DFT results

CsAcO2 [P6_3/mmc, #194]
functional: r2SCAN
cesium 5p occupation number per atom: 5.9
VBM-referenced center of mass of the occupied Cs 5p partial DOS: -8.05 eV
actinium 6d occupation number per atom: 1.2
VBM-referenced center of mass of the occupied Ac 6d partial DOS: -1.36 eV
actinium 5f occupation number per atom: 0.5
VBM-referenced center of mass of the occupied Ac 5f partial DOS: -1.07 eV

Sr2AuGa3Ge4 [P-4m2, #115]
functional: r2SCAN
germanium 4s occupation number per atom: 1.4
barycentre of the filled part of the Ge 4s band referenced to the Fermi energy: -8.58 eV
germanium 4p occupation number per atom: 3.0
barycentre of the filled part of the Ge 4p band referenced to the Fermi energy: -3.37 eV

CuInZrSe3 [P2_1/m, #11]
functional: r2SCAN
copper 3d occupation number per atom: 9.7
VBM-referenced center of mass of the occupied Cu 3d partial DOS: -2.49 eV
indium 5s occupation number per atom: 1.9
VBM-referenced center of mass of the occupied In 5s partial DOS: -3.45 eV
indium 5p occupation number per atom: 0.9
zirconium 4d occupation number per atom: 2.7

GdAg2InO4 [P-3m1, #164]
functional: r2SCAN
indium 5s occupation number per atom: 0.6
VBM-referenced center of mass of the occupied In 5s partial DOS: -5.30 eV
indium 5p occupation number per atom: 0.7
VBM-referenced center of mass of the occupied In 5p partial DOS: -3.51 eV
oxygen 2p occupation number per atom: 4.9
VBM-referenced center of mass of the occupied O 2p partial DOS: -2.75 eV

Sc2NbGe2 [P4/mbm, #127]
functional: r2SCAN
scandium 3d occupation number per atom: 1.9
barycentre of the filled part of the Sc 3d band referenced to the Fermi energy: -1.74 eV
niobium 4d occupation number per atom: 4.3
barycentre of the filled part of the Nb 4d band referenced to the Fermi energy: -1.55 eV
germanium 4s occupation number per atom: 1.3
barycentre of the filled part of the Ge 4s band referenced to the Fermi energy: -8.80 eV

RaCrN2 [Cmce, #64]
functional: r2SCAN
chromium 3d occupation number per atom: 4.4
barycentre of the filled part of the Cr 3d band referenced to the Fermi energy: -3.58 eV
nitrogen 2p occupation number per atom: 4.2
barycentre of the filled part of the N 2p band referenced to the Fermi energy: -4.20 eV

ordered PbZr0.5Ti0.5O3 [R3m, #160]
functional: r2SCAN
titanium 3d occupation number per atom: 1.9
VBM-referenced center of mass of the occupied Ti 3d partial DOS: -3.31 eV
oxygen 2p occupation number per atom: 4.9
VBM-referenced center of mass of the occupied O 2p partial DOS: -2.37 eV

Ba2RhAuZn6 [Fm-3m, #225]
functional: r2SCAN
zinc 3d occupation number per atom: 10
barycentre of the filled part of the Zn 3d band referenced to the Fermi energy: -7.42 eV

La2ScSb3 [C2/m, #12]
functional: r²SCAN+rVV10
lanthanum 5d occupation number per atom: 2.0
lanthanum 4f occupation number per atom: 0.2
barycentre of the filled part of the La 4f band referenced to the Fermi energy: -1.28 eV
scandium 3d occupation number per atom: 1.7
barycentre of the filled part of the Sc 3d band referenced to the Fermi energy: -1.68 eV
antimony 5s occupation number per atom: 1.5

SrPuO2(SeO3)2 [P-1, #2]
functional: r²SCAN+U
oxygen 2p occupation number per atom: 4.7
VBM-referenced center of mass of the occupied O 2p partial DOS: -2.53 eV

Na3PaU2N6 [C2/m, #12]
functional: r2SCAN
uranium 5f occupation number per atom: 2.7
VBM-referenced center of mass of the occupied U 5f partial DOS: -1.47 eV
nitrogen 2p occupation number per atom: 3.9
VBM-referenced center of mass of the occupied N 2p partial DOS: -2.82 eV

Pd4Cu3As [I4/mmm, #139]
functional: r2SCAN
palladium 4d occupation number per atom: 9.4
barycentre of the filled part of the Pd 4d band referenced to the Fermi energy: -3.25 eV
copper 3d occupation number per atom: 9.8
barycentre of the filled part of the Cu 3d band referenced to the Fermi energy: -2.40 eV
arsenic 4s occupation number per atom: 1.7
barycentre of the filled part of the As 4s band referenced to the Fermi energy: -12.01 eV